Calculated properties

crystal, symmetry, method, remark, result, experiment
BiCuGe₂S₆, No. 15, r2SCAN shifted to the HSE06 gap with spin–orbit coupling, -, refractive index at long wavelengths 2.94; electronic permittivity 8.62; refractive index at 589 nm 3.45; birefringence at long wavelengths 0.126; birefringence at 589 nm 0.284; onset of direct absorption at 1 per μm 1.65 eV, -
AgTcBr₅, No. 15, r2SCAN+rVV10 shifted to the HSE06 gap, -, refractive index at long wavelengths 2.50; electronic permittivity 6.26; refractive index at 589 nm 3.15; birefringence at long wavelengths 0.136; birefringence at 589 nm 0.273; onset of direct absorption at 1 per μm 1.54 eV, -
Bi₂GeSe₄, No. 166, r2SCAN shifted to the HSE06 gap with spin–orbit coupling, -, refractive index at long wavelengths 5.03; electronic permittivity 25.3; refractive index at 589 nm 5.13; birefringence at long wavelengths 0.466; birefringence at 589 nm 0.377; onset of direct absorption at 1 per μm 0.53 eV, -
copper(II) tetrachloroaluminate, No. 14, r2SCAN+rVV10 shifted to the HSE06 gap, -, refractive index at long wavelengths 1.71; electronic permittivity 2.92; refractive index at 589 nm 1.75; birefringence at long wavelengths 0.073; birefringence at 589 nm 0.099; Abbe number 18, -
LaPuO₅, No. 15, r2SCAN shifted to the HSE06 gap, -, refractive index at long wavelengths 2.17; electronic permittivity 4.69; refractive index at 589 nm 2.28; birefringence at long wavelengths 0.153; birefringence at 589 nm 0.151; Abbe number 12, -
cesium magnesium phosphate, No. 62, r2SCAN shifted to the HSE06 gap, -, refractive index at long wavelengths 1.55; electronic permittivity 2.41; refractive index at 589 nm 1.56; birefringence at long wavelengths 0.007; birefringence at 589 nm 0.007; Abbe number 72, -
Li3Rh2IrO6, C2/m, r2SCAN shifted to the HSE06 gap, -, refractive index at long wavelengths 2.41; electronic permittivity 5.81; refractive index at 589 nm 2.55; birefringence at long wavelengths 0.336; birefringence at 589 nm 0.410; Abbe number 11, -
RbKAgCl₃, No. 11, r2SCAN+rVV10 shifted to the HSE06 gap, -, refractive index at long wavelengths 1.63; electronic permittivity 2.65; refractive index at 589 nm 1.65; birefringence at long wavelengths 0.017; birefringence at 589 nm 0.020; Abbe number 37, -
scandium(III) telluride, No. 148, r2SCAN shifted to the HSE06 gap with spin–orbit coupling, -, refractive index at long wavelengths 3.38; electronic permittivity 11.4; refractive index at 589 nm 3.87; birefringence at long wavelengths 0.041; birefringence at 589 nm 0.681; onset of direct absorption at 1 per μm 0.81 eV, -
zirconium diselenide, No. 186, r2SCAN+rVV10 shifted to the HSE06 gap, -, refractive index at long wavelengths 3.17; electronic permittivity 10.0; refractive index at 589 nm 4.24; birefringence at long wavelengths 0.587; birefringence at 589 nm 1.171; onset of direct absorption at 1 per μm 1.83 eV, -
magnesium thiogallate, No. 166, r2SCAN+rVV10 shifted to the HSE06 gap, -, refractive index at long wavelengths 2.31; electronic permittivity 5.33; refractive index at 589 nm 2.41; birefringence at long wavelengths 0.086; birefringence at 589 nm 0.094; onset of direct absorption at 1 per μm 3.22 eV, -
KLuPo₂, No. 166, r2SCAN+rVV10 shifted to the HSE06 gap, -, refractive index at long wavelengths 2.73; electronic permittivity 7.45; refractive index at 589 nm 3.26; birefringence at long wavelengths 0.221; birefringence at 589 nm 0.561; onset of direct absorption at 1 per μm 2.26 eV, -
Rb₂CdNp₂Se₆, No. 12, r2SCAN+rVV10 shifted to the HSE06 gap, -, refractive index at long wavelengths 2.34; electronic permittivity 5.47; refractive index at 589 nm 2.60; birefringence at long wavelengths 0.287; birefringence at 589 nm 0.495; onset of direct absorption at 1 per μm 2.26 eV, -
Tm₂V₂O₇, No. 227, r2SCAN+U shifted to the HSE06 gap, 4f levels left out, refractive index at long wavelengths 2.29; electronic permittivity 5.22; refractive index at 589 nm 2.41; onset of direct absorption at 1 per μm 2.73 eV; theoretical onset above band gap 0.64 eV; onset of direct absorption at 10 per μm 2.82 eV, -
ordered Cs₀.₂₅Na₀.₇₅I, No. 65, r2SCAN+rVV10 shifted to the HSE06 gap, -, refractive index at long wavelengths 1.81; electronic permittivity 3.28; refractive index at 589 nm 1.86; birefringence at long wavelengths 0.011; birefringence at 589 nm 0.012; Abbe number 24, -
CaCe₂Se₄, No. 122, r2SCAN+rVV10 shifted to the HSE06 gap, -, refractive index at long wavelengths 2.54; electronic permittivity 6.47; refractive index at 589 nm 2.68; birefringence at long wavelengths 0.023; birefringence at 589 nm 0.023; onset of direct absorption at 1 per μm 2.63 eV, -
Bi₂TeSCl₂, No. 156, r2SCAN shifted to the HSE06 gap with spin–orbit coupling, -, refractive index at long wavelengths 3.08; electronic permittivity 9.48; refractive index at 589 nm 3.31; birefringence at long wavelengths 0.504; birefringence at 589 nm 0.492; onset of direct absorption at 1 per μm 0.74 eV, -
Rb4Ag2SbP, Amm2, r2SCAN+rVV10 shifted to the HSE06 gap, -, refractive index at long wavelengths 2.52; electronic permittivity 6.34; refractive index at 589 nm 3.06; birefringence at long wavelengths 0.358; birefringence at 589 nm 0.617; onset of direct absorption at 1 per μm 2.33 eV, -
C16H12BrMnN2O3S, P-1, r2SCAN+rVV10 shifted to the HSE06 gap, -, refractive index at long wavelengths 1.90; electronic permittivity 3.63; refractive index at 589 nm 2.01; birefringence at long wavelengths 0.247; birefringence at 589 nm 0.335; onset of direct absorption at 1 per μm 2.44 eV, -
BaCaSbI, No. 166, r2SCAN+rVV10 shifted to the HSE06 gap, -, refractive index at long wavelengths 2.34; electronic permittivity 5.49; refractive index at 589 nm 2.62; birefringence at long wavelengths 0.035; birefringence at 589 nm 0.100; onset of direct absorption at 1 per μm 2.58 eV, -
Bi₅O₇F, No. 2, r2SCAN+rVV10 shifted to the HSE06 gap, -, refractive index at long wavelengths 2.26; electronic permittivity 5.12; refractive index at 589 nm 2.36; birefringence at long wavelengths 0.097; birefringence at 589 nm 0.116; Abbe number 18, -
La2O3, R-3c, r2SCAN shifted to the HSE06 gap, -, refractive index at long wavelengths 1.99; electronic permittivity 3.95; refractive index at 589 nm 2.03; birefringence at long wavelengths 0.027; birefringence at 589 nm 0.027; Abbe number 36, "La2O3 (P-3m1): refractive index = 2.03 (at 589 nm, only one index listed), electronic permittivity = 4 (from refractive index squared)"
ordered Ba₀.₇₅Sr₀.₂₅S, No. 123, r2SCAN+rVV10 shifted to the HSE06 gap, -, refractive index at long wavelengths 2.10; electronic permittivity 4.39; refractive index at 589 nm 2.19; birefringence at long wavelengths 0.000; birefringence at 589 nm 0.000; Abbe number 15, -
silver zinc phosphate, No. 4, r2SCAN shifted to the HSE06 gap, -, refractive index at long wavelengths 1.71; electronic permittivity 2.93; refractive index at 589 nm 1.73; birefringence at long wavelengths 0.017; birefringence at 589 nm 0.017; Abbe number 52, -
Sr₂CmSbO₆, No. 14, r2SCAN shifted to the HSE06 gap, -, refractive index at long wavelengths 1.92; electronic permittivity 3.68; refractive index at 589 nm 1.95; birefringence at long wavelengths 0.012; birefringence at 589 nm 0.013; Abbe number 41, -
GaTiF₅, No. 15, r2SCAN+U shifted to the HSE06 gap, -, refractive index at long wavelengths 1.76; electronic permittivity 3.08; refractive index at 589 nm 1.83; birefringence at long wavelengths 0.106; birefringence at 589 nm 0.137; onset of direct absorption at 1 per μm 2.90 eV, -
LiCuSe, No. 62, r2SCAN shifted to the HSE06 gap, -, refractive index at long wavelengths 2.74; electronic permittivity 7.52; refractive index at 589 nm 3.07; birefringence at long wavelengths 0.069; birefringence at 589 nm 0.151; onset of direct absorption at 1 per μm 1.85 eV, -
Si₂H₆S, No. 60, r2SCAN+rVV10 shifted to the HSE06 gap, -, refractive index at long wavelengths 1.77; electronic permittivity 3.12; refractive index at 589 nm 1.80; birefringence at long wavelengths 0.050; birefringence at 589 nm 0.055; Abbe number 32, -
Cs₅CuPoO₂, No. 123, r2SCAN+rVV10 shifted to the HSE06 gap, -, refractive index at long wavelengths 1.92; electronic permittivity 3.67; refractive index at 589 nm 2.01; birefringence at long wavelengths 0.036; birefringence at 589 nm 0.064; onset of direct absorption at 1 per μm 3.18 eV, -
CdPuF6, Fm-3m, r2SCAN shifted to the HSE06 gap, -, refractive index at long wavelengths 1.43; electronic permittivity 2.03; refractive index at 589 nm 1.44; Abbe number 67; onset of direct absorption at 1 per μm 6.92 eV; theoretical onset above band gap 2.95 eV, -
K₂ZnPd₂O₆, No. 12, r2SCAN shifted to the HSE06 gap, -, refractive index at long wavelengths 2.28; electronic permittivity 5.21; refractive index at 589 nm 2.43; birefringence at long wavelengths 0.344; birefringence at 589 nm 0.426; Abbe number 11, -
Sr₅OS₄, No. 79, r2SCAN+rVV10 shifted to the HSE06 gap, -, refractive index at long wavelengths 2.05; electronic permittivity 4.19; refractive index at 589 nm 2.12; birefringence at long wavelengths 0.004; birefringence at 589 nm 0.005; Abbe number 20, -